First-principles data

crystal & system & theory & q$_{Bader}$ of the reacting Ge atom at the TS [e] \\
\hline
H-covered GaN(0001) & reaction GeH4(g) + H* → GeH3* + H2(g) (exchange with a surface group; the molecule's H atom bonds to the surface group's H atom, and the rest of the molecule stays on the surface) at a surface Ga atom, H on three top atoms in four, 1.05 nm² cell & r²SCAN+rVV10 & 0.88 \\